1. RuTi (Pm-3m), In migration by the vacancy mechanism, on Ru's site, paired with a vacancy of Ru: optB86b-vdW on r²SCAN geometries (remark: not checked against measurements; a structure wasn't relaxed in its final electronic state) solute-vacancy binding energy (positive if they attract) 0.07 eV